Computed values

Crystal & Space group & Case & Theory & Remark & Result \\
\hline
product complex of the gas-phase ligand exchange Zr(N(CH3)2)4 + AlCl3 → Zr(N(CH3)2)3Cl + Al(N(CH3)2)Cl2 & - & spin singlet & r2SCAN-D4//ωB97X-D3(BJ) & not checked against measurements & enthalpy at 298 K relative to the separated reactants -261.0 kJ/mol \\
amorphous GaZnO_x (Ga/Zn = 1/1) & - & O atom (bonded to 2 Ga and 1 Zn; 3.83 Å from the defect) at an O vacancy (charge 0; the missing O was bonded to 2 Ga and 2 Zn; nearest metals Ga at 1.2 Å, Ga at 1.6 Å, Zn at 2.4 Å, Zn at 2.4 Å and Zn at 3.4 Å) & r2SCAN meta-GGA & such values missed their lab check; a learned potential made the glass & quadrupole coupling C_Q of ¹⁷O 5.24 MHz; field-gradient asymmetry η 0.55 \\
clean amorphous Al2O3 & - & surface Al atom (bonded to 3 O, and to O of the adsorbate; 0.1 Å below the adsorbate-free surface's top heavy atom) beside reacted acetic acid (split into C2H3O2 (on Al) and H (on O)), at a coverage of 0.90/nm² & r2SCAN+rVV10 & one small patch, and a learned potential made the glass; other products may be lower & shortest bond length Al-O 1.70 Å; longest bond length Al-O 1.80 Å; bond length Al-O (to the adsorbate) 1.78 Å \\
short-circuited IrO2(101)/wz-ZnO(0001)/IrO2(101) heterostructure with each electrode terminated by its O plane & - & 8 cation planes thick, rutile IrO2 strained to fit the film, abrupt single-domain model & PBEsol with a finer k-mesh on r2SCAN+rVV10 geometries & the same calculation in r2SCAN+rVV10 missed its lab check; sensitive to spin; a band edge is near the Fermi level in r2SCAN+rVV10, so carriers may spill into the film; includes any change in the interface's bonding & change in the electron barrier on polarization switching (pointing away from the electrode minus toward it) 0.59 eV \\
GeS2 with an amorphous structure & - & one N2 molecule, closest guest–host pair N···S at 2.93 Å, in one cell's bottleneck centred 2.5 Å from the nearest atom of the glass without the guest & PBE0-D3(BJ) on r2SCAN+rVV10 geometries & not checked against measurements; a learned potential made the glass & barrier to permeation (highest point of the easiest path through the glass, relative to the free gas) 0.39 eV; barrier to diffusion (highest point of the easiest path through the glass, relative to the lowest site) 0.68 eV \\
Sn adatom on free-standing 1L 1H-WS2 with a WS6 nanopore (one W and all six S bonded to it absent) & - & - & r2SCAN+rVV10 & this method missed its lab check; the empty opening is metastable & binding energy (at its deepest site, against the free atom, positive if bound) 7.82 eV; energy relative to bulk Sn (at its deepest site) -4.43 eV; energy relative to an adatom on the pristine sheet (at its deepest site) -6.81 eV \\
tetragonal Ta & P4_2/mnm, #136 & Pd_i diffusion & r2SCAN meta-GGA & - & Bader charge of Pd (in the lowest state) -1.43 e; magnetic moment of Pd (in the lowest state) 0 μB; relaxation volume (in the lowest state) 19.6 Å³; shortest Pd-Ta distance (in the lowest state) 2.41 Å \\
amorphous In-Zn oxide (In:Zn = 2:1) & - & O atom (bonded to 4 In at 2.10 to 2.26 Å), defect-free, quenched sample 6 & r2SCAN meta-GGA & such values missed their lab check; a learned potential made the glass & quadrupole coupling C_Q of ¹⁷O 3.84 MHz; field-gradient asymmetry η 0.19 \\
gas-phase reaction Mo(cyclo[CH2CHCHCHCHCHCH])(CO)2 + Si(CH3)(OSiH3)3 → Mo(cyclo[CH2CHCHCHCHCHCH])(Si(OSiH3)3)(CH3)(CO)2 & - & second reactant: a molecular model of a methyl; surface modeled: a low-k organosilicate & transition-state theory with Eckart tunneling on r2SCAN-D4//ωB97X-D3(BJ) & not checked against measurements & log10 of the rate constant in cm³ molecule⁻¹ s⁻¹ (100 °C, high-pressure limit) -20.9; log10 of the rate constant in cm³ molecule⁻¹ s⁻¹ (200 °C, high-pressure limit) -20.2; log10 of the rate constant in cm³ molecule⁻¹ s⁻¹ (300 °C, high-pressure limit) -19.8; log10 of the rate constant in cm³ molecule⁻¹ s⁻¹ (400 °C, high-pressure limit) -19.4 \\
a single N adatom on bare TaC(100) & - & - & r2SCAN+rVV10 & this method missed its lab check on barriers & hopping diffusion barrier in the easiest direction 1.391 eV \\
bare Cu(100) surface & - & one impact of a neutral 25 eV Ar atom, normal incidence, impact parameters 0.95 Å and 1.75 Å to two topmost Cu atoms, T = 0 K & RPBE molecular dynamics & not checked against measurements; one trajectory, not a mean & greatest depth of the Ar (below the host's highest atom, negative above it) -0.49 Å; greatest recoil energy of any of the slab's atoms 9.23 eV \\
bulk AlSb (F-43m) in which 3.12% of the aluminum sites are occupied by beryllium (impurity density 5.4×10²⁰ cm⁻³) & - & neutral dopant repeated periodically, cell clamped at the dopant-free r2SCAN+rVV10 lattice, SO coupling ignored & LAK on r2SCAN geometries & not checked against measurements & band velocity relative to the undoped band's (corrected for the array's band folding, at the Fermi surface) 1; spectral weight kept by the unfolded band (at the Fermi surface) 98 %; share of the band on Be (at the Fermi surface) 0.9 %; share of the band on the replaced atom before doping (at the Fermi surface) 0.5 % \\